According to derived from Berry phases for the Born charges (r2SCAN+rVV10), BiIn2Te4 (#87) has an average transverse effective charge of bismuth of 3.88 e.